Calculated properties

Compound & Symmetry & Case & Method & Result \\
\hline
rhombohedral Ba$_{2}$Ta$_{6}$Nb$_{9}$O$_{32}$ & R$\bar{3}$ & gap: HSE06, wavelength: 248, period: 100, width: 30, height: 150 & r²SCAN, with independent particles & n (film, λ = 248 nm) 2.89; thin-film extinction coefficient (k) at λ = 248 nm 1.32 \\
tetragonal Zr$_{5}$BC$_{4}$ & I4/m & - & DFT (r2SCAN) & density ρ 6.40 g/cm³; E$_{compound}$ − E$_{competing}$ phases 111 meV per atom; cohesion energy 7.40 eV atom⁻¹; density of states at the Fermi energy 0.22 per eV per atom \\
rhombohedral TlSbTe$_{2}$ (thallium antimony telluride) & R$\bar{3}$m & - & HSE06 with spin-orbit coupling & HSE06+SOC band gap 0.00 eV; signed inversion gap at the HSE06 level (positive if normal, negative if inverted) 0.01 eV; HSE06 topological band gap 0.00 eV \\
tetragonal LiPd$_{2}$Ga & I4/mmm & - & DFT (r2SCAN) & mean atomic volume 14 Å³/atom \\